amorphous InGaZnO4 generated with a cooling rate of 3 K/ps, 18 non-hydroxyl O atoms (those within 4 Å of the defect) at an O vacancy holding two H (charge +2; as one H on metal and a hydroxyl; the missing O was bonded to 3 Ga; nearest metals Ga at 1.6 Å, Ga at 2.1 Å, Ga at 2.7 Å, Ga at 2.9 Å and In at 3.4 Å) | r2SCAN (remark: not checked against measurements; a learned potential made the glass; includes a lasting rearrangement of the glass; without the cell's charged background, about 0.2 eV higher per unit of positive charge) | mean initial-state O 1s binding-energy shift (relative to the same atoms without the defect) 0.02 eV